hydroxylated monoclinic ZrO2(-111), with 4.5 bridging OH per nm², surface Zr atom (bonded to 6 O, and to Br of the adsorbate; 1.5 Å below the adsorbate-free surface's top heavy atom; one of 2 alike) beside intact adsorbed HfBr4, coverage 0.75 per nm² by HSE06 ΔSCF on r2SCAN+rVV10 geometries (remark: its lab check passed, but had no case like this; its calibration, in a metal, may not carry over; a bond of the surface opens; less sure for a transition metal in a compound) -> binding energy E_b of the zirconium 3d5/2 level with respect to the vacuum level of the surface without adsorbates (calibrated to one measured line) 186.24 eV